Formula, Case, Method, Remark, Shift of the vacuum level from the unmodified surface (against the potential deep in the slab) [eV]
"AlN(0001) with 75% of the surface Al atoms terminated by OH and 25% by H2O, after adsorption of 2.0 HF/nm²", in-plane supercell area: 1.00 nm2, r²SCAN+rVV10, "a rebuilt layer, which a real surface needn't reach; the polar slab has an unscreened field; the starting surface has a lower form", 0.89
"(10-10)-oriented β-phase Si3N4, starting from a bare surface, with 3.0 adsorbed H per square nanometer", in-plane supercell area: 1.32 nm2, rev-vdW-DF2//r²SCAN+rVV10, "a rebuilt layer, which a real surface needn't reach", -0.72
"GaN(0001) having three Ga–NH2 and one Ga–NH3 per four top-layer Ga atoms, with 8.6 Ga–NH2 per nm² then converted to Ga–Cl", in-plane supercell area: 1.05 nm2, r²SCAN+rVV10, the polar slab has an unscreened field, 1.92
"tetragonal SrTiO3(001) in a reconstructed, hydroxylated SrO-terminated form with OH shared between two Sr and lattice OH, after adsorption of 3.3 HF nm⁻²", in-plane supercell area: 1.21 nm2, rev-vdW-DF2//r²SCAN+rVV10, -, 0.57
"fluorinated anatase TiO2(001), with 4.7 terminal F per nm², after replacing 4.7 O per nm² by 2 F each", 1.28 nm² cell, HSE06//r²SCAN+rVV10, "a rebuilt layer, which a real surface needn't reach", 0.66
"F-terminated bixbyite Y2O3(111) (fluorinated, 3.1 bridging F nm⁻²) with an additional 0.5 HF nm⁻² adsorbed", in-plane supercell area: 1.94 nm2, RPBE//r²SCAN+rVV10, -, -0.28
restructured clean m-ZrO2(001) after adsorption of 5.6 HCl molecules per nm², in-plane supercell area: 1.07 nm2, RPBE//r²SCAN+rVV10, "a rebuilt layer, which a real surface needn't reach", 0.28
"initially bare diamond(100), with symmetric dimers (2×1), after adsorbing 11.9 HF per nm²", in-plane supercell area: 1.01 nm2, HSE06//r²SCAN+rVV10, r2SCAN+rVV10 missed its lab check on level shifts; r2SCAN+rVV10's magnetism here may be an artefact, 0.28
"bare hexagonal La2O3(0001) after exchange of 5.8 O/nm², each for 2 Br", in-plane supercell area: 1.20 nm2, HSE06//r²SCAN+rVV10, "a rebuilt layer, which a real surface needn't reach", 1.59
fluorinated MgO(111) with 13.1 bridging F per nm² and 4.4 adsorbed HF per nm², in-plane supercell area: 0.92 nm2, r²SCAN+rVV10, "a rebuilt layer, which a real surface needn't reach", -0.92
"Ge(110) bearing one H per top Ge atom, following adsorption of 0.7 HF per nm²", in-plane supercell area: 1.36 nm2, r²SCAN+rVV10, "a rebuilt layer, which a real surface needn't reach; this method missed its lab check on level shifts", 0.43
rearranged configuration of a-SiO2 with free surface OH after HF adsorption at 0.7 molecules/nm², in-plane supercell area: 1.45 nm2, HSE06//r²SCAN+rVV10, "a rebuilt layer, which a real surface needn't reach; one patch of a glass that a learned potential made", 0.09
"Br/Si(111), coverage 1.3 Br nm⁻², adsorbed on the clean 2×2 adatom/rest-atom reconstruction", in-plane supercell area: 1.53 nm2, rev-vdW-DF2//r²SCAN+rVV10, r2SCAN+rVV10 missed its lab check on level shifts, 0.15
rearranged OH-bearing amorphous Ta2O5 surface at an adsorbed HCl coverage of 1.6 nm⁻², in-plane supercell area: 1.27 nm2, r²SCAN+rVV10, one patch of a glass that a learned potential made; the starting surface has a lower form, 0.78
"initially bare rutile GeO2(110), after replacing 3.7 O per nm² by 2 F each", 1.07 nm² cell, r²SCAN+rVV10, sensitive to the slab's thickness, 0.96
"4H polytype SiC(11-20), adsorbed H coverage 22.4 nm⁻² on the initially clean surface", in-plane supercell area: 1.07 nm2, r²SCAN+rVV10, "a rebuilt layer, which a real surface needn't reach; this method missed its lab check on level shifts", -0.78
initially clean monoclinic WO3(001) with 2.8 O per nm² each replaced by 2 Br, in-plane supercell area: 1.08 nm2, HSE06//r²SCAN+rVV10, -, 0.20
"initially adsorbate-free p(2×2) buckled-dimer Si0.5Ge0.5(100), bearing 3.3 adsorbed Cl atoms per nm²", in-plane supercell area: 1.23 nm2, rev-vdW-DF2//r²SCAN+rVV10, one random arrangement of the alloy; r2SCAN+rVV10 missed its lab check on level shifts, 0.64
HCl/GaAs(110) (8.9 molecules nm⁻² adsorbed on the clean surface), in-plane supercell area: 1.35 nm2, rev-vdW-DF2//r²SCAN+rVV10, "a rebuilt layer, which a real surface needn't reach; r2SCAN+rVV10 missed its lab check on level shifts", 0.39
initially clean α-MoO3(010) surface after adsorption of 5.4 HF molecules per nm², in-plane supercell area: 1.29 nm2, RPBE//r²SCAN+rVV10, "a rebuilt layer, which a real surface needn't reach; the slab may be too thin", -0.88